Computed values

amorphous Ga-Zn-O with Ga:Zn = 1:1, Ga atom (bonded to 5 O; to 4 O without the defect; 2.68 Å from the defect) at an O vacancy (charge +2; the missing O was bonded to 1 Ga and 2 Zn; nearest metals Zn at 1.9 Å, Ga at 2.4 Å, Zn at 2.4 Å, Ga at 2.7 Å and Zn at 2.8 Å) / DFT-r2SCAN (remark: not checked against measurements; a learned potential made the glass; without the cell's charged background, about 0.2 eV higher per unit of positive charge; with the core hole its sign may differ) / initial-state chemical shift of the Ga 1s binding energy from its mean in the defect-free film 0.38 eV / Ga 1s binding energy shift in the initial-state approximation, relative to the same atom without the defect 0.56 eV
wurtzite-structure AlN containing 16.7 at.% boron and 16.7 at.% lutetium relative to total cations, no applied stress, one quasirandom Al₃₂B₈Lu₈N₄₈ supercell, lowest-energy route found for polarity inversion of 48 f.u., path unconstrained / DFT-PBEsol (remark: not checked against measurements) / barrier height for polarization switching 47.0 meV per formula unit
amorphous phase of In-Ga-Zn-O with 5:1:6 cation stoichiometry, In atom (bonded to 5 O; 3.62 Å from the defect) at an O vacancy holding one H (charge +1; as H on metal; the missing O was bonded to 2 In and 1 Ga; nearest metals Ga at 1.8 Å, In at 2.5 Å, In at 2.5 Å, Zn at 3.2 Å and In at 3.6 Å) / LAK on r²SCAN geometries (remark: such values missed their lab check, which had only other elements; a learned potential made the glass) / ¹¹⁵In nuclear quadrupole coupling constant (C_Q) 356 MHz
Si(100)-(2×1), with one H on each dimer atom, band of the rock of BH2 bonded to B (mixed with the wag of H bonded to two B; one mode per cell) at the reacting site after the step Si-H* + B2H6 → Si-B2H5* + H2, 1.2 nm² cell / r²SCAN+rVV10 (remark: the product may have lower forms) / contrib. of named motion to band 67 %
amorphous InGaZnO4 (cooled at 270 K/ps), In atom (bonded to 6 O; 3.58 Å from the defect) at an O vacancy with one H 3.0 Å away (charge -1; as H on metal; the missing O was bonded to 1 In, 1 Ga and 1 Zn; the metals nearest to the vacant site are Zn at 1.6 Å, In at 2.0 Å, Ga at 2.5 Å, Zn at 3.1 Å and Zn at 3.5 Å) / LAK on r²SCAN geometries (remark: such values missed their lab check, which had only other elements; a learned potential made the glass; it may ionize in a larger cell; metals trap two of the electrons, and in HSE06 such forms are almost never as stable as charge +1; includes a lasting rearrangement of the glass) / ¹¹⁵In nuclear quadrupole coupling constant (C_Q) 310 MHz
TiB₂ (No. 191), dissolved Zn, chemical potentials bounded by the elemental phases or spontaneous vacancy formation, competing compounds not considered / optB86b-vdW on r²SCAN geometries (remark: the same calculation in r2SCAN missed its lab check; may not be converged with the cell's size; this route is in doubt) / activation energy for Ti-vacancy-mediated diffusion at equilibrium under Ti-rich conditions, referenced to the most stable site 12.88 eV / equilibrium activation energy Q for diffusion via Ti vacancies in the B-rich limit, measured from its lowest-energy site 7.07 eV
hydroxylated (0001) surface of α-Al₂O₃ with a bridging OH density of 15.3 nm⁻², surface O atom (bonded to H and Al, and to Al of the adsorbate; donating an H bond to O; 0.2 Å above the adsorbate-free surface's top heavy atom) beside the adsorbed product of the step O-AlMe2* + O → O-AlMe(CH2)* + OH (earlier: AlMe3 monomer binds at O-H and loses Me as CH4), surface coverage 0.73 nm⁻² / r²SCAN on r²SCAN+rVV10 geometries (remark: the product may have lower forms) / Q_Bader of O (ground state) -1.56 e / final-state partial charge on O from Bader analysis, including the charge of the core hole -0.96 e
second transition state for H2O cleaving the Si-Si bond of the Si model cluster Si(OH)₃-SiH(SiH₃)₂ in water, 3 further explicit waters, in pure water, associative path; at this point: Si-Si breaks and H transfer / ωB97M-V/SMD//B3LYP-D4 / Wiberg bond index of the Si–Si bond to the leaving group 0.38 / IAO charge on the central Si atom 1.79 e / IAO charge on the leaving Si -0.38 e
β-Ga₂O₃, C–Ge complex (C_O–Ge_Ga), charge 0, spin 1/2, on the Ga site with 4 O at a mean 1.84 Å and the O site with 3 Ga at a mean 1.87 Å, about C1 symmetry, nucleus: C with 1 Ge at 1.83 Å and 2 Ga at 1.89 to 1.93 Å, part of the defect and with the most spin / r²SCAN on HSE06 geometries (remark: in a test radical the isotropic part was over 25% off the all-electron value) / isotropic ¹³C hyperfine coupling constant 158 MHz / b(¹³C) (where A∥ = a + 2b) 72.7 MHz
perfect face-centred cubic Cu, strained along the (321) normal at 0 K, transverse cell clamped, shear-free, in the smallest cell so no slip can occur / RPBE (remark: not checked against measurements) / theoretical tensile strength from the maximum of the normal stress–strain curve 17.0 GPa
TaN (No. 187), WC structure, sheared on the (11-20) plane in the [0001] direction, all other stresses zero / RPBE (remark: the same calculation in r2SCAN missed its lab check; in r2SCAN an instability sets in before the peak) / ideal shear strength τ_max (first peak of true stress vs. strain) 32.3 GPa
(110) surface of ZnF₂, ligand transfer F* + AlCl(CH3)2 → CH3* + AlFCl(CH3), which hands CH3 to a top Zn atom (originally bonded to 5 F; already with 1 CH3 in place of as many F), 1.65 nm² supercell / r²SCAN+rVV10 / C-Zn separation at the saddle point (bond formed in the reaction) 2.04 Å / Al-F separation at the saddle point (bond formed in the reaction) 1.85 Å / aluminum-carbon distance in the transition-state geometry, for the bond that breaks 2.37 Å / lower bound on the imaginary-mode wavenumber of the transition state 44 1/cm